Computed values

r2SCAN meta-GGA run on 4H-SiC with a La₀.₆Ta₀.₄O₁.₉ overlayer (remark: a learned potential made the glass) finished: density of the dielectric = 6.863 g/cm^3, ε∞ of the gate dielectric = 4.043